Computed values

r2SCAN with semicore states run on a-InGaZnO4 model prepared by cooling at 270 K/ps, O atom (bonded to 2 Ga and 2 Zn at 1.89 to 2.08 Å), pristine structure from quench run 8 (remark: such values missed their lab check; a learned potential made the glass) finished: ¹⁷O NMR quadrupolar coupling parameter C_Q = -2.43 MHz